Compound & Symmetry & System & Theory & Remark & Result \\
\hline
orthorhombic V5Ir & Cmmm & - & BEEF-vdW & - & reflectivity at 589 nm 59.69 %; index of refraction at 589 nm 3.487; optical constant k at λ = 589 nm 3.803; index of refraction at 193 nm 1.060; optical constant k at λ = 193 nm 2.533 \\
tetragonal V5Se4 & I4/m & under uniaxial strain of +4.5% in the [100] direction & DFT (r2SCAN) & - & cell length c 3.318 Å; density ρ 6.500 g/cm3; average nearest-neighbor distance ⟨dNN⟩ 2.504 Å; shortest Se–neighbor distance in the first coordination shell 2.472 Å; longest Se bond length in the first coordination shell 2.681 Å; average transverse strain -1.433 % \\
CaPd4In2Sn & R-3m & - & hybrid DFT (HSE06) & - & calculated E_gap 0.00 eV \\
Mo3W5 & Im-3m & - & PBEsol+DMFT & - & largest screened d-shell local moment in the paramagnetic phase 0.066 μB; largest unscreened (instantaneous) d-shell local moment 1.713 μB; mass enhancement m*/m 1.044 \\
monoclinic C16H6S6 & C2/c & external pressure of 3 GPa & rVV10 & without LO-TO splitting & highest-frequency Γ mode without LO–TO splitting 3186 1/cm \\
tetragonal ordered Mg0.5Cd0.5S & P4/mmm & external pressure of 6 GPa & hybrid DFT (HSE06) & - & volume change -6.242 % \\
tetragonal ScPt6Cd & P4/mmm & - & DFT (PBEsol) & - & atomic volume 15.6 Å³ per atom \\
La2FePdGe4 & Amm2 & spins ferromagnetic & DFT (r2SCAN) & - & lattice parameter along the a axis 4.334 Å; length of lattice vector b 4.453 Å; cell length c 17.17 Å; density ρ 7.324 g/cm3; average nearest-neighbor distance ⟨dNN⟩ 2.641 Å \\
β-tridymite SiO2 & - & shear strain of +2.25% between the [11-20] and [0001] directions & DFT (r2SCAN) & doubtful & hole effective mass mh* harmonically averaged over directions 1.472 m_e \\
NaCaLuF6 & P3 & - & DFT (PBEsol) & - & average electron effective mass 0.52 m_e \\
orthorhombic K2HgSnS2Te2 & Fmm2 & - & hybrid DFT (HSE06) & - & calculated minimum direct energy gap 0.950 eV \\
monoclinic CuZnP2O7 & C2/m & - & DFT (r2SCAN) & not the ground state & atomic volume 10.8 Å³ per atom \\